DFT results

Crystal; Symmetry; Theory; Shear modulus G [GPa]; E-modulus [GPa]; Poisson's ratio ν; Mass density [g/cm^3]; Bulk modulus (K) [GPa]; Universal anisotropy factor AU
Bi2NiInO6; Pc, #7; r²SCAN+U; 59.0; 154; 0.31; 8.92; 135; 0.12
Cs2NaVF6; C2/m, #12; r²SCAN+U; 18.4; 47.6; 0.30; 4.38; 38.8; 0.10